triclinic MgNiZn$_{11}$ [P$\bar{1}$], neutral zinc vacancy (next to 2 Mg, 1 Ni and 9 Zn), supercell of 26 atoms / r2SCAN meta-GGA / density of electronic states g(E) within roughly 0.4 eV on either side of the Fermi level: 0.284 states/eV per atom
cubic Fr$_{2}$ScInBr$_{6}$ [Fm$\bar{3}$m], indium-site lead, 1 in every 4 substituted / TM (remark: doubtful: it includes the strain energy of another functional's geometry) / energy of substitution: 1.04 eV
PtNi3 [Cmmm], neutral Ni-on-Pt antisite, 32-atom cell / r2SCAN meta-GGA / density of electronic states g(E) within roughly 0.4 eV on either side of the Fermi level: 1.090 states/eV per atom / spin polarisation near the Fermi level: -72.69 % / total spin magnetic moment of the cell: 22.53 Bohr magnetons / largest single-site spin moment (m$_{max}$): 0.874 Bohr magnetons
hexagonal La$_{3}$AuGa$_{3}$Ge$_{2}$(10$\bar{1}$0) slab [P$\bar{6}$2m], 6.3 Å thick film / r2SCAN+D3(BJ)-ATM+SOC (remark: doubtful: it includes the strain energy of another functional's geometry) / surface energy σ: 0.95 J/m²
Sc3GaO [Cmcm], (110) surface, 12.7 Å film / GAM / density of electronic states g(E) within roughly 0.2 eV on either side of the Fermi level: 0.871 states/eV per atom
Ta2V2CN3 [P3m1], (11-20) surface, 7.8 Å film / HSE06 hybrid DFT / theoretical band gap E$_{g}$: 0.00 eV
monoclinic La$_{3}$Mo$_{2}$WN$_{6}$ [C2/m] / HSE06 hybrid DFT / density of electronic states g(E) within roughly 0.4 eV on either side of the Fermi level: 0.255 states/eV per atom / isotropic shear modulus μ (Hill approximation): 123.3 GPa / Young's modulus E in the Hill approximation: 306.6 GPa / ν$_{H}$: 0.243 / polycrystalline P-wave velocity: 6.518 km s⁻¹ / speed of sound (shear waves, polycrystal): 3.800 km s⁻¹
BaSb2B2O7 [R32], Zn substituting for B, 1 in 6 / HSE06 hybrid DFT (remark: doubtful: the cell isn't fully relaxed) / energy of substitution: 4.79 eV
monoclinic Ti$_{3}$Co$_{2}$Ni [C2/c] / MACE-MPA-0 (machine-learned potential) / isotropic shear modulus μ (Hill approximation): 40.57 GPa / Young's modulus E in the Hill approximation: 112.1 GPa / highest Γ-point phonon frequency of the simulation cell: 292.3 cm^-1 / formation energy referenced to the Immm phases of TiCo and TiNi: 4.593 meV per atom / ν$_{H}$: 0.382 / polycrystalline P-wave velocity: 5.692 km s⁻¹
K3GeSe3 [C2/m], neutral F interstitial, 28-atom cell / r2SCAN meta-GGA / total spin magnetic moment of the cell: 1 Bohr magnetons / largest single-site spin moment (m$_{max}$): 0.244 Bohr magnetons
tetragonal Mo$_{3}$P [I$\bar{4}$2m] / r2SCAN meta-GGA / a: 9.798 Å / lattice constant c: 4.819 Å; vs measured: a = 9.794, c = 4.827 Å (α-V3S type)
tetragonal Pd$_{8}$In [I4/mmm] / r2SCAN meta-GGA / E$_{f}$: -0.24 eV/atom